{"formula": "FePt2Ag", "sg": "P4/mmm", "xc": "PBEsol+DMFT", "largest lasting magnetic moment of any d shell in the paramagnetic regime [μ_B]": 2.674, "maximum short-time (τ = 0) d-shell moment [μ_B]": 2.881}
{"formula": "Cs2MgGeS4", "sg": "I-42m, tetragonal", "xc": "PBEsol", "directionally averaged hole effective mass (harmonic mean) [m₀]": 0.819, "Hill shear modulus [GPa]": 12.11, "Young's modulus (Voigt–Reuss–Hill average) [GPa]": 31.34, "second-order elastic constant C11 [GPa]": 44.20, "second-order elastic constant C12 [GPa]": 10.61}
{"formula": "tungsten zirconium sulfide (WZrS4)", "sg": "Cmm2, orthorhombic", "xc": "optB88-vdW", "cell volume per atom [Å3/atom]": 20.6}
{"formula": "Hf2Pt3S5Se5", "sg": "P3m1, trigonal", "xc": "rev-vdW-DF2", "calculated band gap E_g [eV]": 0.00}
{"formula": "FeNi2Ga", "sg": "P4/mmm", "xc": "PBEsol+SOC", "average DOS within approximately ±0.2 eV of the Fermi level [states/eV per atom]": 0.915, "maximum atom-resolved spin moment [μ_B]": 2.398, "largest orbital moment magnitude on any atom [μ_B]": 0.088}
{"formula": "Cd2PbSe2Te", "sg": "P3m1, trigonal", "xc": "MGGAC", "reflectivity R(λ = 589 nm) [%]": 27.38, "refractive index at a wavelength of 589 nm": 3.170, "extinction coefficient κ (λ = 589 nm)": 0.272, "refractive index at a wavelength of 193 nm": 1.525, "extinction coefficient κ (λ = 193 nm)": 1.395}
{"formula": "tin disulfide", "sg": "R-3m, rhombohedral", "case": "(10-10)-plane biaxial strain: +1.5%, cell clamped out of plane", "xc": "PET-MAD-S 1.6+D3(BJ) (machine-learned potential)", "strain energy [meV/atom]": 2.968, "average in-plane normal stress (+ tensile, − compressive) [GPa]": 1.302}
{"formula": "gold aluminum gallium oxide (Au2AlGaO4)", "sg": "R-3m, rhombohedral", "xc": "r²SCAN+D3(BJ)-ATM", "lowest zone-centre optic mode frequency (negative when imaginary) [cm-1]": 54.70, "one-third of the trace of the high-frequency dielectric tensor": 7.493, "long-wavelength refractive index n_∞ averaged over polarisation directions": 2.737}
{"formula": "In3Ga5As7Sb", "sg": "Pm, monoclinic", "xc": "r2SCAN", "crystal density [g/cm^3]": 5.413, "average nearest-neighbor distance [angstrom]": 2.512, "lattice parameter a [angstrom]": 7.223, "cell parameter along the b axis [angstrom]": 4.161, "lattice parameter c [angstrom]": 13.88, "conventional-cell β [°]": 99.95}
{"formula": "barium cobalt copper nitride (Ba2CoCuN2)", "sg": "Pmmm, orthorhombic", "xc": "PBEsol+SOC", "total magnetic moment per atom [μ_B/atom]": 0.00}
{"formula": "Mg2Ge2Se3Te3", "sg": "Cm, monoclinic", "case": "(001) in-plane biaxial strain of +1%", "xc": "r²SCAN+rVV10", "cell volume per atom [Å3/atom]": 26.9}
{"formula": "Cs2SiH6", "sg": "Fm-3m, cubic", "case": "uniaxially strained by -2% along [001]", "xc": "HSE06", "conduction-band effective mass [m₀]": 0.43}
{"formula": "Mn2SSe2", "sg": "R-3m, rhombohedral", "xc": "LDA", "total magnetic moment per atom [μ_B/atom]": 1.42}
{"formula": "Nb-Ru compound Nb11Ru", "sg": "Immm, orthorhombic", "case": "uniaxially strained by +1.5% along [010]", "xc": "r2SCAN", "average DOS within approximately ±0.4 eV of the Fermi level [states/eV per atom]": 1.083, "strain energy [meV/atom]": 2.482, "uniaxial stress σ (positive in tension) [GPa]": 3.093}
{"formula": "V6CSb", "sg": "R-3, rhombohedral", "xc": "HSE06", "calculated band gap E_g [eV]": 0.00}
{"formula": "sodium copper vanadium sulfide (NaCu2VS4)", "sg": "P-42m, tetragonal", "xc": "r2SCAN", "cell volume per atom [Å3/atom]": 24.6}
{"formula": "InGaSbAs", "sg": "Cm", "xc": "r2SCAN", "average distance from the Sb site to its 4 nearest neighbors [angstrom]": 2.730}
{"formula": "Zr-In-Ga compound Zr3In2Ga", "sg": "P4/mmm, tetragonal", "xc": "AM05", "average DOS within approximately ±0.2 eV of the Fermi level [states/eV per atom]": 0.716}
{"formula": "Mo3VSe4Te4", "sg": "Pm", "case": "-4.5% uniaxial strain along [010]", "xc": "PBEsol", "average DOS within approximately ±0.4 eV of the Fermi level [states/eV per atom]": 0.389}
{"formula": "calcium manganese chloride (Ca2MnCl6)", "sg": "R-3, rhombohedral", "xc": "PBEsol+U+SOC", "calculated band gap E_g [eV]": 4.47}
{"formula": "magnesium cadmium zinc sulfide (Mg4CdZnS6)", "sg": "P2/m, monoclinic", "xc": "PBEsol", "conduction-band effective mass [m₀]": 0.30}
{"formula": "CrIn2Se2S2", "sg": "Imma, orthorhombic", "case": "ferromagnetic configuration", "xc": "vdW-DF2", "average DOS within approximately ±0.4 eV of the Fermi level [states/eV per atom]": 0.378, "DOS spin polarization near E_F [%]": -1.72, "maximum atom-resolved spin moment [μ_B]": 3.068}
{"formula": "cerium iridium cobalt silicide (CeIrCoSi2)", "sg": "I-4m2, tetragonal", "xc": "r2SCAN", "cell volume per atom [Å3/atom]": 16.0}
{"formula": "beryllium arsenide (BeAs2)", "sg": "C2/c, monoclinic", "xc": "TPSSh", "calculated lowest direct band-gap energy E_dir [eV]": 0.991}